DFT results

isolated neutral Sr–Ru diatomic system, lowest state identified, atoms colliding head-on, vs. initial relative kinetic energy | scalar-relativistic MP2 (remark: not checked against measurements; far from CCSD(T), as second order isn't enough) | distance of closest approach at 1 eV 1.718 Å | distance of closest approach at 3 eV 1.661 Å | distance of closest approach at 10 eV 1.540 Å
isolated neutral B–O diatomic system, lowest state identified, atoms colliding head-on, vs. initial relative kinetic energy | scalar-relativistic ωB97M-V (remark: not checked against measurements) | distance of closest approach at 1000 eV 0.1995 Å | distance of closest approach at 3000 eV 0.1054 Å